| Compound | Space group | Case | Functional | Remark | Result |
|---|---|---|---|---|---|
| (001) face of silicon (2×1 structure, rest of the surface covered with H) | - | band of the rock of GeH2 bonded to two Ge (mixed with the motion of the slab's own bonds; rock of GeH3 bonded to Ge; one mode per cell) at the reacting site after the step Ge2H6(g) → Ge2H5* + H* (at the two atoms of one dimer (bare Si and bare Ge)), cell area 2.4 nm² | r2SCAN+rVV10 | not checked against measurements; the product may have lower forms; less sure, as it couples to atoms that were held | infrared intensity (per cell, field normal to the surface) 0.9 km/mol |
| ZrSiO4 | I41/amd | W on Si's site | r²SCAN | the spin is unsure | unpaired electrons (charge +2) 0.0; unpaired electrons (charge +1) 1; unpaired electrons (charge 0) 2; unpaired electrons (charge -1) 3; unpaired electrons (charge -3) 1; unpaired electrons (charge -4) 0.0 |
| the gas-phase abstraction TiCl4 + GeH3 → TiCl3 + GeH3Cl | - | - | collision-limit rate theory on r2SCAN-D4//ωB97X-D3(BJ) | not checked against measurements; no saddle was found, and the real rate may be far lower | log10 of an upper bound on the rate constant in cm³ molecule⁻¹ s⁻¹ (100 °C, high-pressure limit) -9.6; log10 of an upper bound on the rate constant in cm³ molecule⁻¹ s⁻¹ (200 °C, high-pressure limit) -9.5; log10 of an upper bound on the rate constant in cm³ molecule⁻¹ s⁻¹ (300 °C, high-pressure limit) -9.5; log10 of an upper bound on the rate constant in cm³ molecule⁻¹ s⁻¹ (400 °C, high-pressure limit) -9.5 |
| orthorhombic ZnMgO2 | Pmc21, orthorhombic | W_Zn defect, ordered alloy | r²SCAN | the spin is unsure | unpaired electrons (charge +4) 0.0; unpaired electrons (charge +3) 1; unpaired electrons (charge +2) 2; unpaired electrons (charge +1) 3; unpaired electrons (charge 0) 2; local moment on the W atom (charge +3, in its PAW sphere) 0.82 μB |
| Pca2₁ Hf0.25Zr0.75O2 with 6.25% Gd on cation sites, compensated by vacancies on 1.56% of O sites | - | fully relaxed, one Zr23Hf7Gd2O63 special quasirandom structure (SQS), single-domain, x_1 along the long axis and x_3 along P, with P referenced to fluorite | r²SCAN | not checked against measurements | piezoelectric constant e33 -1.38 C/m²; piezoelectric constant e31 -1.63 C/m²; piezoelectric constant e32 -1.73 C/m²; piezoelectric constant e15 -0.25 C/m²; piezoelectric constant e24 0.66 C/m² |
| protonolysis reaction SiF2(CH3)2(g) + HF(g) → SiF3CH3(g) + CH4(g) | - | - | r2SCAN-D4//ωB97X-D3(BJ) | the same calculation in ωB97M-V missed its lab check on activation energies | activation enthalpy at 298 K (from separated reactants, singlet path) 112.7 kJ/mol |
| α-cristobalite SiO2(101) surface with 4.9 single silanol groups/nm² | - | reaction O-InMe2* + H2O2 → O-InMe(OMe)* + H2O (oxidant's insertion; following O-H* + InMe3 → O-InMe2* + CH4; the grafted In is bonded to one O and one OH of the surface), 1.63 nm² supercell | HSE06-D3(BJ)//r2SCAN+rVV10 with a ωB97M-V cluster correction | not checked against measurements; other bonds change too | reaction energy (from the separated reactants to the separated products) -2.77 eV; reaction energy (from the separated reactants to the adsorbed products, before desorption) -3.33 eV; desorption energy of the gaseous product 0.56 eV |
| β-Si3N4(0001) surface with 6.0 NH2/nm² and 6.0 NH/nm² | - | reaction N-SiI3* + NH3 → N-SiI2(NH2)* + HI (co-reactant's ligand exchange; following N-H* + SiI4 → N-SiI3* + HI; the grafted Si is bonded to one NH of the surface), 1.50 nm² supercell | r2SCAN+rVV10 | - | highest occupied level of the slab (before the step, relative to vacuum) -4.91 eV; lowest unoccupied level of the slab (before the step, relative to vacuum) -2.58 eV; highest occupied level of the slab (after the step, with any gaseous product gone, relative to vacuum) -4.93 eV; lowest unoccupied level of the slab (after the step, with any gaseous product gone, relative to vacuum) -1.61 eV |